Computed values

Within HSE12, ScPtCuIn (F-43m) (on the lattice of ScPtPdIn) is found to have a density of states within about 0.2 eV of the Fermi level of 0.375 states/eV per atom and a mean Fermi velocity of 7.436 10⁵ m/s.